α-cristobalite SiO2(101) with 4.9 single silanols per nm², reaction O-H* + Ni(iPr-amd)2 → O-Ni(iPr-amd)* + HiPr-amd (first ligand exchange; iPr-amd = N,N'-diisopropylacetamidinato), 1.63 nm² cell by ωB97M-V//r2SCAN+rVV10 (remark: r2SCAN+rVV10 missed its lab check on barriers; a spin crossing wasn't calculated; the path was followed in a higher electronic state; the saddle covers only part of the step) → activation energy with respect to the adsorbed reactant 0.50 eV, transition-state energy relative to the separated reactants -0.92 eV, reverse activation barrier measured from the adsorbed final state 0.98 eV, overall kinetic barrier for reaction and desorption (largest cumulative climb between any state and a later one) 1.50 eV
Ni₂Al₃(10-11) (Al termination) with an adlayer of N,N'-dimethylacetamidinate, 1.93 nm² cell, Me-amd: N,N'-dimethylacetamidinate by optB88-vdW//rev-vdW-DF2 (remark: not checked against measurements) → adsorbate formation energy, averaged over all adsorbates at 0.5/nm², with respect to CH₄(g), NH₃(g) and H₂(g) 1.66 eV, adsorbate formation energy, averaged over all adsorbates at 1.0/nm², with respect to CH₄(g), NH₃(g) and H₂(g) 1.67 eV, adsorbate formation energy, averaged over all adsorbates at 1.6/nm², with respect to CH₄(g), NH₃(g) and H₂(g) 1.68 eV, adsorbate formation energy, averaged over all adsorbates at 2.1/nm², with respect to CH₄(g), NH₃(g) and H₂(g) 1.68 eV, adsorbate formation energy, averaged over all adsorbates at 2.6/nm², with respect to CH₄(g), NH₃(g) and H₂(g) 1.76 eV, adsorbate formation energy, averaged over all adsorbates at 3.1/nm², with respect to CH₄(g), NH₃(g) and H₂(g) 1.84 eV